Computed values

According to rev-vdW-DF2, SiH₂OC(CF₃)(CHC(CF₃)(O)) adsorbed on the Ir (100) facet has a shortest bond from adsorbate O to surface Ir of 2.13 Å, a shortest bond from adsorbate C to surface Ir of 2.13 Å, a shortest bond from adsorbate Si to surface Ir of 2.35 Å, a longest O-C bond length within the adsorbate of 1.41 Å, a longest C-C bond length within the adsorbate of 1.55 Å and a O-Si bond length within the adsorbate of 1.72 Å.